First-principles data

Calculations on an O–Zr defect pair (Oᵢ–Zr_Si) in alpha-quartz SiO₂ (P3₂21) (net spin 0 μB at charge 0 and 1 μB at charge -1) with HISS (remark: a lower electronic state was found; one vibration describes it poorly; such values missed their lab check) yield a Huang Rhys factor (charge 0, from the geometry of charge -1) of 86, an effective phonon energy (charge 0, along the 0/-1 configuration coordinate) of 36 meV, a Huang Rhys factor (charge -1, from the geometry of charge 0) of 110, an effective phonon energy (charge -1, along the 0/-1 configuration coordinate) of 47 meV and an emission width at 0 K (hole capture at charge -1) of 0.72 eV.